| formula | case | method | remark | ¹⁷O NMR quadrupolar coupling parameter C_Q [MHz] |
|---|---|---|---|---|
| InGaZnO₄ in a low-density amorphous state at 5.53 g/cm³ | O atom (bonded to 2 In, 1 Ga and 1 Zn at 1.88 to 2.35 Å), quenched sample no. 7, free of defects | LAK on r2SCAN geometries | such values missed their lab check; a learned potential made the glass | -2.53 |